{"compound": "Al2Si2O7", "space_group": "P21/m", "method": "r2SCAN meta-GGA", "electron band mass [m₀]": 0.44}
{"compound": "C14H12N2O4", "space_group": "P-1", "system": "+1.6% biaxial (001) strain at constant perpendicular cell length", "method": "rVV10", "remark": "doubtful", "electron band mass [m₀]": 3.75}